Simulation summary

C8H20Cl3NPd (No. 12) by r2SCAN+rVV10 -> E_form -0.28 eV/atom
SrRhBi (No. 14) by r2SCAN+rVV10 -> ε_1 at 633 nm 0.47, Im(ε) at 633 nm 15
RhPd5 (No. 123) by DFT-r2SCAN -> g(E_F) 1.13 per eV per atom
C14H20N2S2 (No. 2) by r2SCAN+rVV10 -> number of 2p electrons per carbon atom in filled states 2.9, centre of gravity of the occupied C 2p states with respect to the top of the valence band -5.05 eV, number of 1s electrons per hydrogen atom in filled states 0.7, centre of gravity of the occupied H 1s states with respect to the top of the valence band -5.45 eV, number of 2p electrons per nitrogen atom in filled states 3.2, centre of gravity of the occupied N 2p states with respect to the top of the valence band -4.81 eV
BaPdAg2Ga4 (No. 166) by DFT-r2SCAN -> ε″ (interband, 3 eV) 11, ε″ (interband, 5 eV) 5.9
YMgPt4Ga2 (No. 166) by DFT-r2SCAN -> principal component of the electric field gradient at the yttrium site -2.64 ×10²¹ V/m², asymmetry parameter η of the Y EFG tensor 0.00, principal component of the electric field gradient at the magnesium site -0.10 ×10²¹ V/m², asymmetry parameter η of the Mg EFG tensor 0.00, unsigned quadrupole coupling constant (QCC) of Mg 0.460 MHz, highest ν_NQR(Mg) 0.138 MHz
GaRuSbO6 (No. 102) by DFT-r2SCAN -> compression modulus 231 GPa
Ni2Pt8Ga (No. 12) by DFT-r2SCAN -> magnetic polarization J 0.26 T, spin polarization P at the Fermi energy -22 %
La2IrAg (No. 62), 193Ir Mössbauer spectrum by DFT-r2SCAN -> Ir Mössbauer isomer shift with respect to iridium metal 2.97 mm/s
NbGe2 (I4/mmm) by DFT-r2SCAN -> single-crystal elastic constant C11 245 GPa, single-crystal elastic constant C12 119 GPa, single-crystal elastic constant C13 76.8 GPa, single-crystal elastic constant C33 332 GPa, single-crystal elastic constant C44 155 GPa, single-crystal elastic constant C66 166 GPa
Ba2FeRuO6 (Fm-3m) by r2SCAN+U -> electron effective mass m_n* (density of states) 7.6 mₑ, effective density of states in the conduction band at 300 K 5.3e+20 cm⁻³, energy offset of the next same-spin conduction band 0.03 eV, m_h* 3.5 mₑ, hole DOS effective mass 8.2 mₑ, effective density of states in the valence band at 300 K 5.9e+20 cm⁻³
CrV5O12 (No. 5) by r2SCAN+U -> average QTAIM charge of Cr 1.92 e, average QTAIM charge of V 2.20 e, average QTAIM charge of O -1.08 e
Ca2NiPt4Sn3 (P-4m2) by DFT-r2SCAN -> g(E_F) 0.45 per eV per atom
NiIr2Ge4 (C2/m) by DFT-r2SCAN -> g(E_F) 0.31 per eV per atom
Ag2Te3Se4 (C2/c) by r2SCAN+rVV10 -> g(E_F) 0.35 per eV per atom
Ce2Ir2Pb (No. 127) by DFT-r2SCAN -> spectral width of the hyperbolic regime 0.00 eV, interband ε_2 averaged over 800–2500 nm 42
C9H5N3S (P-1) by r2SCAN+rVV10 -> energy above the hull (EAH) 299 meV per atom, E_coh per atom 5.33 eV/atom, ρ_calc 1.61 g/cm3
Pt6GaGe (No. 121) by DFT-r2SCAN -> ρ_calc 18 g/cm3
YAuGa6 (No. 123) by DFT-r2SCAN -> distance between nearest gallium atoms 2.38 Å, Au–Ga nearest-neighbor distance 2.63 Å, Y–Ga nearest-neighbor distance 3.32 Å
Ba3Ac2UAs6 (No. 12) by r2SCAN+rVV10 shifted to the HSE06 gap -> n_∞ 3.31, electronic dielectric constant 11.0, refractive index at 589 nm 3.63, long-wavelength birefringence 0.150, birefringence at 589 nm 0.403, energy at which direct absorption first reaches 1 per micrometre 1.21 eV
Sr2Pt4GaSi3 (P-4m2) by DFT-r2SCAN -> volume-normalized absorption cross section of a small nanosphere in water (400–700 nm) 29 μm²/μm³, volume-normalized absorption cross section of a small nanosphere in water (700–1350 nm) 5.2 μm²/μm³
LiFeAlF6 (No. 102) by r2SCAN+U -> number of 3d electrons per iron atom in filled states 6.1, centre of gravity of the occupied Fe 3d states with respect to the top of the valence band -3.22 eV, number of 3p electrons per aluminum atom in filled states 0.5, centre of gravity of the occupied Al 3p states with respect to the top of the valence band -6.70 eV, number of 2p electrons per fluorine atom in filled states 5.7, centre of gravity of the occupied F 2p states with respect to the top of the valence band -5.38 eV
KGdMnS3 (Cmcm) by r2SCAN+rVV10 -> electron effective mass m* 3.30 mₑ
Na2BiIO6 (No. 14) by DFT-r2SCAN -> E_form -1.14 eV/atom
C12H12Cl4N2O2Pu (No. 2) by r2SCAN+rVV10 -> N–H nearest-neighbor distance 1.02 Å, H–C nearest-neighbor distance 1.08 Å, distance between nearest carbon atoms 1.35 Å, Pu–O nearest-neighbor distance 1.74 Å, H–Cl nearest-neighbor distance 2.45 Å
ZrS3 (No. 11) by r2SCAN+rVV10 -> average QTAIM charge of Zr 2.12 e, average QTAIM charge of S -0.71 e
Ca2MgCu4Ga3 (No. 115) by DFT-r2SCAN -> Cu–Ga nearest-neighbor distance 2.41 Å, Mg–Cu nearest-neighbor distance 2.58 Å, Ca–Ga nearest-neighbor distance 3.18 Å
SrMg30MnO32 (P4/mmm) by r2SCAN+U -> energy above the hull (EAH) 47 meV per atom, ρ_calc 3.73 g/cm3
Na3AuH4 (No. 31) by DFT-r2SCAN -> Au–H nearest-neighbor distance 1.72 Å, Na–H nearest-neighbor distance 2.19 Å
RbAg2Br6 (No. 12) by r2SCAN+rVV10 -> unscreened Drude plasma energy 1.91 eV, smallest eigenvalue of the unscreened plasma frequency tensor 0.04 eV, lowest volume plasmon energy E_p 2.11 eV, onset of interband transitions 1.03 eV, width of the transparent region above the plasmon frequency 2.09 eV, opaque-surface solar absorptance α_sol 76 %
Ru2FeSi (No. 123) by DFT-r2SCAN -> Ru–Si nearest-neighbor distance 2.51 Å, Ru–Fe nearest-neighbor distance 2.59 Å
Sr2CaPt7Al2 (No. 166) by DFT-r2SCAN -> ρλ along the worst axis 29.6 ×10⁻¹⁶ Ω m²